Simulation summary

## indium(III) phosphide (InP) (space group F-43m, no. 216), [100] tensile test at a constant confining pressure of 8 GPa, other stresses relaxed, stress and strain measured from the hydrostatically compressed state
r2SCAN meta-GGA results
interatomic distance of the most elongated In-P neighbor pair at 12.5% strain in tension: 2.514 angstrom
interatomic distance of the most elongated In-P neighbor pair at 15% strain in tension: 2.526 angstrom
interatomic distance of the most elongated In-P neighbor pair at 17.5% strain in tension: 2.539 angstrom